DFT results

| formula | space group | case | theory | result |
|---|---|---|---|---|
| Ba4Te3Se | Cmmm | at 300 K | r2SCAN+rVV10 | κL along a 4.9 W/m-K; b-direction phonon thermal conductivity kph 4.4 W/m-K; lattice part of the thermal conductivity along c 5.1 W/m-K |
| GdRu2B2 | Fddd | - | r2SCAN meta-GGA | maximum phonon frequency 780 cm-1; average phonon frequency ⟨ω⟩ 306 cm-1; equivalent Debye temperature for the first phonon frequency moment 586 K; largest gap in the phonon spectrum 119 cm-1; zero-point vibrational energy 56.8 meV/atom; isochoric specific heat capacity (298 K) 0.264 J/(g K) |
| Li2CdGeS4 | Pmn21 | - | r2SCAN meta-GGA | strongest IR peak position 356 cm-1; IIR of the strongest band 463 km/mol; total infrared absorption intensity 2585 km/mol; highest polar LO phonon frequency 438 cm-1 |
| LaTaN3 | Cm | - | r2SCAN meta-GGA | vibrational free energy F_vib at T = 50 K 67 meV/atom; vibrational free energy F_vib at T = 100 K 65 meV/atom; vibrational free energy F_vib at T = 200 K 55 meV/atom; vibrational free energy F_vib at T = 298 K 37 meV/atom; vibrational free energy F_vib at T = 600 K -53 meV/atom; vibrational free energy F_vib at T = 1000 K -228 meV/atom |